{"compound": "slab model of the orthorhombic Pca21 ZrO2 (001) surface (free-standing, 6 cation layers)", "system": "c-axis polarization, 1×2 cell (53 Å²) containing 1 O vacancy and 2 Nd in place of Zr, the dopants in the outermost cation plane on the P− side, with 2 OH⁻ adsorbed on P+ and 2 H⁺ on P−", "method": "LDA on r2SCAN+rVV10 geometries", "remark": "the same calculation in r2SCAN+rVV10 missed its lab check; includes a rearrangement of a face with the dopants in the middle", "E_seg (vs. film center, < 0 favorable) [eV per Nd]": -0.513}